Calculated properties

formula & case & method & remark & result \\
\hline
hydroxylated α-Al2O3(0001), with 15.3 bridging OH per nm² & reaction O-H* + Pt(MeCp)Me3 → O-Pt(MeCp)Me2* + CH4 (first ligand exchange), 1.37 nm² cell & r²SCAN+rVV10 & - & position of the slab's highest filled level on the vacuum scale prior to the reaction step -5.57 eV; lowest unoccupied orbital energy of the unreacted slab on the vacuum scale -0.60 eV; top of the slab's occupied states referenced to vacuum after the step once any gaseous product has left -5.31 eV; position of the reacted slab's lowest empty electronic state relative to E_vac after release of any product gas -2.05 eV \\
Si0.5Ge0.5(100)(2×1) with two Cl per dimer (one on each atom) & etch step (*Ge)(*Si)GeCl2 + H(g) → (*Si)GeHCl2 + *Ge• (H• breaking the Ge-Ge back bond; once the site has reacted with 1 Cl2), at a site with one Ge that starts bonded to Cl at 2.18, Cl at 2.27, Si at 2.44 and Ge at 2.52 Å, whose 2.52 Å bond breaks, 1.22 nm² cell & r²SCAN+rVV10 & includes the strain of a crowded layer; its k-points omit Γ, so the gap may be too wide; one random arrangement of the alloy & vacuum-referenced highest occupied eigenvalue of the slab prior to the step -6.28 eV; slab conduction band minimum (CBM) including surface states, relative to vacuum, before reaction -4.85 eV \\
amorphous InGaZnO4 with 6.9 OH per nm² & reaction O-H* + HfCp(NMe2)3 → O-Hf(C5H5)(NMe2)2* + HNMe2 (first ligand exchange), 1.16 nm² cell & r²SCAN+rVV10 & one patch of a glass that a learned potential made & position of the slab's highest filled level on the vacuum scale prior to the reaction step -5.87 eV; lowest unoccupied orbital energy of the unreacted slab on the vacuum scale -4.00 eV; Δμ_z per cell at the TS relative to the surface before reaction (z along the outward normal) 0.01 e Å; net charge on the reacting Hf atom from Hirshfeld population analysis of the transition state 0.89 e \\
α-cristobalite SiO2(101) at a hydroxyl coverage of 4.9 nm⁻² (one OH per silanol Si) & reaction O-WF5* + HCOOH → O-WF4(O2CH)* + HF (co-reactant's ligand exchange; following O-H* + WF6 → O-WF5* + HF; the grafted W is bonded to one O of the surface), in-plane supercell area of 1.63 nm² & r²SCAN+rVV10 & - & top of the slab's occupied states referenced to vacuum after the step once any gaseous product has left -8.26 eV; position of the reacted slab's lowest empty electronic state relative to E_vac after release of any product gas -5.12 eV; Δμ_z per cell (z outward, surface after the step minus surface before, any gaseous product removed) 0.08 e Å \\
(10-10)-oriented GaN functionalized with a single NH2 at every surface Ga site and a single H at every surface N site & reaction N-GaMe2* + N2H4 → N-GaMe(NHNH2)* + CH4 (co-reactant's ligand exchange; following N-H* + GaMe3 → N-GaMe2* + CH4; the grafted Ga is bonded to one N and one NH2 of the surface), in-plane supercell area of 0.99 nm² & r²SCAN+rVV10 & - & position of the slab's highest filled level on the vacuum scale prior to the reaction step -5.17 eV; lowest unoccupied orbital energy of the unreacted slab on the vacuum scale -2.61 eV; top of the slab's occupied states referenced to vacuum after the step once any gaseous product has left -5.17 eV; position of the reacted slab's lowest empty electronic state relative to E_vac after release of any product gas -2.60 eV \\
clean AlN(10-10) surface & etch step *Al + *NH2 + HBr(g) → *Al-Br + NH3(g) (HBr turning NH2 into NH3; once the site has reacted with 2 HBr), simulation cell of 0.93 nm² & r²SCAN+rVV10 & - & vacuum-referenced highest occupied eigenvalue of the slab prior to the step -6.79 eV; slab conduction band minimum (CBM) including surface states, relative to vacuum, before reaction -3.58 eV; position of the slab's highest occupied electronic level after the step and loss of any gaseous product (vacuum level set to zero) -6.30 eV; position of the slab's lowest empty electronic level after the step and loss of any gaseous product (vacuum level set to zero) -3.42 eV \\
β-phase Si3N4(0001) at coverages of 6.0 NH2 nm⁻² and 6.0 NH nm⁻² & reaction N-SiH2I* + NH2 → N-SiH2(NH2)* + I (ligand's substitution by a radical; following N-H* + SiH2I2 → N-SiH2I* + HI; the grafted Si is bonded to one NH of the surface), in-plane supercell area of 1.50 nm² & r²SCAN+rVV10 & the products apart lie too high, without the free I atom's spin-orbit coupling & top of the slab's occupied states referenced to vacuum after the step once any gaseous product has left -4.29 eV; position of the reacted slab's lowest empty electronic state relative to E_vac after release of any product gas -0.53 eV \\
(2×1) Ge(100) with one hydrogen atom chemisorbed on each atom of the surface dimers & etch step (*Ge)2(*GeH)Ge• + SF4(g) → (*Ge)2(*GeH)GeF + SF3(g) (the dangling bond taking F from SF4), simulation cell of 1.28 nm² & r²SCAN+rVV10 & a structure isn't fully relaxed; its k-points omit Γ, so the gap may be too wide & position of the slab's highest occupied electronic level after the step and loss of any gaseous product (vacuum level set to zero) -5.22 eV; position of the slab's lowest empty electronic level after the step and loss of any gaseous product (vacuum level set to zero) -3.82 eV \\